Sr3Au2Sn (P4/mmm), (101) surface, 3.6 Å film by SOGGA => work function φ 2.79 eV